PBEsol gives an ultrathin sheet of HfZrSnSe6 (space group No. 146) (1 layer) a CBM depth below vacuum of 5.70 eV.
mBEEF predicts that a neutral S antisite on the Se site (S_Se) (site 2 of 2) in a sheet of Zr3S2Se4 (27-atom cell) has a CBM depth below vacuum of 5.27 eV.